the c-sodium thiophosphate (001) surface (17.3 Å film) was studied in PBE+D3, where its VBM depth below vacuum equals 5.83 eV.
PtCuAl4 in I422 was studied in DFT-PBEsol, where its atomic volume equals 15.3 Å^3/atom.
Within DFT (LDA), the (11-20) surface of In2Ga2AlAs5 in R3m (8.3 Å film) is found to have a theoretical Eg of 1.03 eV.
Within PET-OMAD-S+D3(BJ) (machine-learned potential), a 2D sheet of HfSe4Zr in No. 11 (2 layers) is found to have a cleavage energy Ecl of 0.77 J/m².